Computed values

Crystal; Space group; Theory; Magnetization [T]
Na2CaCuF6; P21/c; r2SCAN+U; 0.091